* FeO12P3Ti2 in #167: r2SCAN+U shifted to the HSE06 gap RI (long-wavelength limit) 2.78, ε∞ 7.73, refractive index n (λ = 589 nm) 1.77, long-wavelength birefringence 2.132, double refraction for 589 nm light 0.315, direct optical absorption onset E_onset at 1 μm⁻¹ 0.51 eV
* Cs2Na3InO4 in P21/c: r2SCAN shifted to the HSE06 gap RI (long-wavelength limit) 1.78, ε∞ 3.15, refractive index n (λ = 589 nm) 1.82, long-wavelength birefringence 0.017, double refraction for 589 nm light 0.019, Abbe number Vd 22
* Br4I2PdTl2 in #12: r2SCAN+rVV10 shifted to the HSE06 gap RI (long-wavelength limit) 3.17, ε∞ 10.1, refractive index n (λ = 589 nm) 2.21, long-wavelength birefringence 0.346, double refraction for 589 nm light 0.163, direct optical absorption onset E_onset at 1 μm⁻¹ 1.26 eV
* EuKPSe4 in #11: r2SCAN+rVV10 shifted to the HSE06 gap RI (long-wavelength limit) 2.38, ε∞ 5.65, refractive index n (λ = 589 nm) 2.12, long-wavelength birefringence 0.209, double refraction for 589 nm light 0.305, direct optical absorption onset E_onset at 1 μm⁻¹ 1.62 eV
* Ag2GeNiS4 in #1: r2SCAN shifted to the HSE06 gap RI (long-wavelength limit) 2.69, ε∞ 7.24, refractive index n (λ = 589 nm) 3.29, long-wavelength birefringence 0.153, double refraction for 589 nm light 0.328, direct optical absorption onset E_onset at 1 μm⁻¹ 1.90 eV
* C2Cs2O6Pt in #12: r2SCAN shifted to the HSE06 gap RI (long-wavelength limit) 1.70, ε∞ 2.89, refractive index n (λ = 589 nm) 1.72, long-wavelength birefringence 0.155, double refraction for 589 nm light 0.169, Abbe number Vd 42
* Al(C4O4)(OH)·3H2O in #2: r2SCAN+rVV10 shifted to the HSE06 gap RI (long-wavelength limit) 1.70, ε∞ 2.89, refractive index n (λ = 589 nm) 1.75, long-wavelength birefringence 0.353, double refraction for 589 nm light 0.405, Abbe number Vd 20
* Ag2HfK2Te4 in #21: r2SCAN+rVV10 shifted to the HSE06 gap RI (long-wavelength limit) 2.52, ε∞ 6.35, refractive index n (λ = 589 nm) 2.83, long-wavelength birefringence 0.072, double refraction for 589 nm light 0.139, direct optical absorption onset E_onset at 1 μm⁻¹ 2.49 eV
* Tl2Te2O5 in P21/c: r2SCAN+rVV10 shifted to the HSE06 gap RI (long-wavelength limit) 2.28, ε∞ 5.22, refractive index n (λ = 589 nm) 2.39, long-wavelength birefringence 0.143, double refraction for 589 nm light 0.173, Abbe number Vd 16
* Ca2OP2Ra2 in #139: r2SCAN+rVV10 shifted to the HSE06 gap RI (long-wavelength limit) 2.66, ε∞ 7.09, refractive index n (λ = 589 nm) 2.88, long-wavelength birefringence 0.176, double refraction for 589 nm light 0.028, direct optical absorption onset E_onset at 1 μm⁻¹ 1.20 eV
* Bi3NaO12Ra4 in #229: r2SCAN shifted to the HSE06 gap RI (long-wavelength limit) 2.13, ε∞ 4.56, refractive index n (λ = 589 nm) 2.29, direct optical absorption onset E_onset at 1 μm⁻¹ 2.33 eV, computed blueshift of the absorption onset from the bandgap 0.39 eV, direct optical absorption onset E_onset at 10 μm⁻¹ 3.28 eV
* MgGeTeO6 in P-31c: r2SCAN shifted to the HSE06 gap RI (long-wavelength limit) 1.84, ε∞ 3.38, refractive index n (λ = 589 nm) 1.86, long-wavelength birefringence 0.082, double refraction for 589 nm light 0.085, Abbe number Vd 51
* Cs2H2SeTe in #6: r2SCAN+rVV10 shifted to the HSE06 gap RI (long-wavelength limit) 1.82, ε∞ 3.30, refractive index n (λ = 589 nm) 1.88, long-wavelength birefringence 0.002, double refraction for 589 nm light 0.017, Abbe number Vd 17
* FrCl in Pm-3m: r2SCAN+rVV10 shifted to the HSE06 gap RI (long-wavelength limit) 1.74, ε∞ 3.04, refractive index n (λ = 589 nm) 1.77, Abbe number Vd 47, direct optical absorption onset E_onset at 1 μm⁻¹ 5.95 eV, computed blueshift of the absorption onset from the bandgap 0.02 eV
* Al2CdGeO6 in #15: r2SCAN shifted to the HSE06 gap RI (long-wavelength limit) 1.74, ε∞ 3.02, refractive index n (λ = 589 nm) 1.76, long-wavelength birefringence 0.071, double refraction for 589 nm light 0.072, Abbe number Vd 43
* AgBiS2 in R-3m: r2SCAN shifted to the HSE06 gap with spin–orbit coupling RI (long-wavelength limit) 4.09, ε∞ 16.7, refractive index n (λ = 589 nm) 5.05, long-wavelength birefringence 0.263, double refraction for 589 nm light 0.340, direct optical absorption onset E_onset at 1 μm⁻¹ 1.37 eV
* BrClFRb3 in #11: r2SCAN+rVV10 shifted to the HSE06 gap RI (long-wavelength limit) 1.55, ε∞ 2.40, refractive index n (λ = 589 nm) 1.57, long-wavelength birefringence 0.008, double refraction for 589 nm light 0.009, Abbe number Vd 48
* AgBi5Se8 in #216: r2SCAN shifted to the HSE06 gap with spin–orbit coupling RI (long-wavelength limit) 3.72, ε∞ 13.9, refractive index n (λ = 589 nm) 4.51, direct optical absorption onset E_onset at 1 μm⁻¹ 1.29 eV, computed blueshift of the absorption onset from the bandgap 0.11 eV, direct optical absorption onset E_onset at 10 μm⁻¹ 1.42 eV
* As3Cd4Cs in #123: r2SCAN+rVV10 shifted to the HSE06 gap RI (long-wavelength limit) 3.39, ε∞ 11.5, refractive index n (λ = 589 nm) 3.87, long-wavelength birefringence 0.012, double refraction for 589 nm light 0.188, direct optical absorption onset E_onset at 1 μm⁻¹ 0.92 eV
* CeDy3K4S8 in #166: r2SCAN+rVV10 shifted to the HSE06 gap RI (long-wavelength limit) 2.01, ε∞ 4.04, refractive index n (λ = 589 nm) 2.06, long-wavelength birefringence 0.088, double refraction for 589 nm light 0.102, Abbe number Vd 26
* Cu2O4Y in #88: r2SCAN shifted to the HSE06 gap RI (long-wavelength limit) 2.59, ε∞ 6.71, refractive index n (λ = 589 nm) 3.55, long-wavelength birefringence 0.601, double refraction for 589 nm light 0.885, direct optical absorption onset E_onset at 1 μm⁻¹ 1.90 eV
* BaBr8Fe2Tl in #1: r2SCAN+U+rVV10 shifted to the HSE06 gap RI (long-wavelength limit) 1.94, ε∞ 3.75, refractive index n (λ = 589 nm) 2.11, long-wavelength birefringence 0.065, double refraction for 589 nm light 0.173, direct optical absorption onset E_onset at 1 μm⁻¹ 1.60 eV
* CuZnSnO4 in Imma: r2SCAN shifted to the HSE06 gap RI (long-wavelength limit) 2.00, ε∞ 3.99, refractive index n (λ = 589 nm) 2.07, long-wavelength birefringence 0.098, double refraction for 589 nm light 0.117, Abbe number Vd 17
* C10H16Cl4Se in #15: r2SCAN+rVV10 shifted to the HSE06 gap RI (long-wavelength limit) 1.79, ε∞ 3.20, refractive index n (λ = 589 nm) 1.83, long-wavelength birefringence 0.222, double refraction for 589 nm light 0.264, Abbe number Vd 30